Mg-La-Al compound MgLa₂Al₇ in P-4m2, Pb(Al) (site 2 of 5), sublattice concentration 1/28 by r2SCAN meta-GGA -> energy of substitution 0.94 eV
Ni-Cu-In compound Ni₆CuIn₅ in P-6m2, Zn(In) (site 2 of 4), sublattice concentration 1/15 by r2SCAN+rVV10 -> energy of substitution 0.17 eV